DFT results

Crystal	System	Method	Remark	Result
a free-standing (101) film of 2 cation layers cut from tetragonal (P42/nmc) ZrO2	indexed on a 3.6 × 3.6 × 5.2 Å cell, bare	HSE06 on r2SCAN+rVV10 geometries	this method missed its lab check; the k-mesh can miss a band edge	depth of the bulk valence band maximum below the average of the two surface vacuum levels 8.31 eV
a free-standing (100) film of 4 cation layers cut from non-polar orthorhombic (Pbcn) Hf0.5Zr0.5O2	indexed on a 4.9 × 5.7 × 5.2 Å cell, Hf and Zr in alternate planes, bare	HSE06 on r2SCAN+rVV10 geometries	not checked against measurements; the k-mesh can miss a band edge	ionisation potential averaged over the two faces 8.31 eV; electron affinity averaged over both surfaces 2.81 eV; calculated Eg (counting any surface states) 5.5 eV
free-standing (111) slab of monoclinic (P21/c) HfO2 with 4 cation layers	bare	one-shot HSE06 on r2SCAN+rVV10 orbitals and geometries	not checked against measurements; the k-mesh can miss a band edge	ionisation potential averaged over the two faces 7.92 eV; electron affinity averaged over both surfaces 2.10 eV; calculated Eg (counting any surface states) 5.8 eV
free-standing brookite TiO2(100) slab with 3 cation layers	indexed on a 9.2 × 5.4 × 5.1 Å cell, bare	HSE06 on r2SCAN+rVV10 geometries	not checked against measurements; the k-mesh can miss a band edge	IE (higher-E_vac face) 9.13 eV; surface ionization potential on the side where the vacuum level lies lower 8.95 eV; χ (face with higher E_vac) 4.78 eV; lower-vacuum-level-side electron affinity 4.59 eV; calculated Eg (counting any surface states) 4.4 eV
substrate-free alpha-Ga2O3 film (R-3c corundum) with (11-20) orientation and 4 layers of cations	indexed on a 5.0 × 5.0 × 13.4 Å cell, bare	r2SCAN+rVV10	the same calculation in HSE06 missed its lab check; it may have no barrier to the lower form; only metastable; the k-mesh can miss a band edge	E_vac − E_VBM(bulk) on the side with the higher vacuum level 8.64 eV; bulk-based ionization potential (IP) of the surface with lower E_vac 8.36 eV
free-standing (01-11) film of 8 cation layers cut from hexagonal (P-3m1) La2O3	indexed on a 3.9 × 3.9 × 6.1 Å cell, bare	r2SCAN+rVV10	the same calculation in HSE06 missed its lab check; the k-mesh can miss a band edge	depth of the bulk valence band maximum below the average of the two surface vacuum levels 5.25 eV